Q: What does HISS give for a phosphorus substitutional on antimony (P_Sb) in SnSbTe3 (space group P21/m) (1 in every 8 substituted)?
A: The D(E) averaged from about 0.4 eV below to about 0.4 eV above EF is 0.333 states/eV per atom.

Task: estimate the r²SCAN result for a tungsten substitutional on molybdenum (W_Mo) in Ti6MoFe (space group I4/mmm) (1 in every 4 substituted).
Answer: D(E) averaged from about 0.4 eV below to about 0.4 eV above EF 1.307 states/eV per atom

Q: What does GGA-PBEsol give for a (11-20)-oriented Y2SnC surface (space group P63/mmc) (7.2 Å thin film)?
A: The surface formation energy is 1.18 J/m^2.

Q: What does r²SCAN give for the (10-10) surface of Nb6C5N (space group P-31m) (9.2 Å film)?
A: The D(E) averaged from about 0.2 eV below to about 0.2 eV above EF is 0.540 states/eV per atom.

Q: What does r²SCAN give for a (110)-oriented La3Ru2Cu4 surface (space group C2/m) (7.8 Å thin film)?
A: The surface formation energy is 1.09 J/m^2.

Q: What does GGA-PBEsol give for a (100)-oriented SrCuMnGe2 surface (space group I-4m2) (6.3 Å thin film) (remark: doubtful)?
A: The spin polarisation of the electronic states near the Fermi level is -13.80 %.

Q: What does r²SCAN give for a (10-10)-oriented YbAuSb surface (space group P63mc) (16.1 Å thin film) (remark: doubtful: the average over energy may be far from the value at the Fermi level itself, and can even change the other way)?
A: The D(E) averaged from about 0.2 eV below to about 0.2 eV above EF is 1.994 states/eV per atom.

Q: What does r2SCAN+rVV10 give for a cadmium substitutional on tantalum (Cd_Ta) (site 2 of 2) in SrTa4O11 (space group P6322) (1 in every 8 substituted)?
A: The substitution energy E_sub is 12.02 eV.

Task: estimate the HSEsol result for ordered Hf0.25Zr0.25Ti0.5N (space group R-3m).
Answer: D(E) averaged from about 0.4 eV below to about 0.4 eV above EF 0.313 states/eV per atom

Task: estimate the PET-OMAD-S (machine-learned potential) result for the (010) surface of In2GaAl2As5 (space group Imm2) (4.1 Å film).
Answer: surface formation energy 0.56 J/m^2

Task: estimate the mBEEF result for a zirconium substitutional on iridium (Zr_Ir) in CuAu-type NbIr (1 in every 16 substituted).
Answer: D(E) averaged from about 0.4 eV below to about 0.4 eV above EF 0.708 states/eV per atom

Q: What does DFT-LDA give for a (100)-oriented Sc2CoAl4Ge2 surface (space group I4/mmm) (4.0 Å thin film)?
A: The E_vac − EF is 4.15 eV.